crystal  case  method  remark  ¹⁷O C_Q [MHz]
low-density amorphous structure of InGaZnO₄ at 5.53 grams per cubic centimetre  O atom (bonded to 2 In and 1 Ga; 2.83 Å from the defect) at interstitial H (charge -1; as H on metal; nearest metals In at 1.9 Å, In at 2.0 Å, In at 3.6 Å, In at 3.7 Å and In at 3.7 Å)  HSE06 on r²SCAN geometries  such values missed their lab check; a learned potential made the glass; usually not the lowest form at this charge  4.68